DFT results

- WIr5Pd2 in Fmmm, No. 69: MACE-MPA-0 (machine-learned potential) shear modulus (VRH average) 160.7 GPa, VRH-averaged elastic modulus E 410.2 GPa, Poisson's ratio (Hill) 0.276, speed of sound (longitudinal, polycrystalline) 5.215 km s⁻¹, polycrystalline transverse sound velocity 2.900 km s⁻¹, ΘD (elastic) 392.1 K